ordered Ta₀.₅Nb₀.₅Si (No. 166) by r2SCAN => ρ 8.101 g/cc, average nearest-neighbor distance 2.565 Å, a 3.630 Å, lattice constant c 17.78 Å, average distance from the Si site to its 6 nearest neighbors 2.567 Å
CaSnO₂ (No. 99) by rVV10 => ρ 4.401 g/cc, average nearest-neighbor distance 2.238 Å, a 4.022 Å, lattice constant c 4.449 Å, average distance from the Ca site to its 4 nearest neighbors 2.274 Å
LuTi₅ (No. 191) by PBE => ρ 5.701 g/cc, average nearest-neighbor distance 2.776 Å, a 5.809 Å, lattice constant c 4.130 Å, average first-shell bond length around the Ti site 2.741 Å
γ-GeTe (Pnma) by rev-vdW-DF2 => ρ 6.159 g/cc, a 11.99 Å, unit-cell parameter b 4.225 Å, lattice constant c 4.261 Å; vs experiment: GeTe (R3m): density = 6.14 g/cm³